Computed values

hydroxylated α-Al₂O₃(0001), with 15.3 bridging OH per nm², reaction O-AlMeCl* + H2O2 → O-AlCl(OMe)* + H2O (oxidant's insertion; following O-H* + AlMe2Cl → O-AlMeCl* + CH4; the grafted Al is bonded to one O and two OH of the surface), slab area 1.37 nm² per cell / r2SCAN+rVV10 (remark: a structure isn't fully relaxed) / Al-O distance at the transition state (a bond that the reaction forms): 1.90 Å / C-O distance at the transition state (a bond that the reaction forms): 2.25 Å / H-O distance at the transition state (a bond that the reaction forms): 2.01 Å / Al-C distance at the transition state (a bond that the reaction breaks): 2.25 Å / O-O distance at the transition state (a bond that the reaction breaks): 1.81 Å / O-H distance at the transition state (a bond that the reaction breaks): 0.97 Å